First-principles data

fluorinated α-Al2O3(0001), θ(F) = 10.2 nm⁻², ligand transfer F* + TiCl4 → Cl* + TiFCl3, which hands Cl to a top Al atom (originally bonded to 2 O and 2 F), cell area 1.37 nm² by RPBE//r²SCAN+rVV10 (remark: r2SCAN+rVV10 missed its lab check on barriers; a higher saddle may lie on the way; a lower path may exist; the starting site has a lower form) → intrinsic activation energy (relative to the adsorbed reactant) 0.06 eV, relative energy of the transition state, with the separated reactants as zero 0.31 eV, activation energy of the reverse reaction, measured from the adsorbed products -0.02 eV, overall barrier including desorption (largest rise from any state to a later one) 0.33 eV
TiP (P63/mmc) by optB88-vdW//rev-vdW-DF2 (remark: not checked against measurements) → ΔEf (from solid Ti and black phosphorus) -1.24 eV per atom